Computed values

α-quartz SiO<sub>2</sub>(0001) with a geminal silanol density of 9.7 nm⁻², Hf atom (bonded to 4 I, and to O of the surface) of intact adsorbed HfI4, coverage = 0.70/nm2 by r2SCAN+rVV10 -> d<sub>min</sub>(Hf–I) 2.69 Å, max. Hf-I bond distance 2.72 Å, bond length between adsorbate Hf and surface O 2.35 Å, height relative to the topmost heavy atom of the surface before adsorption 2.6 Å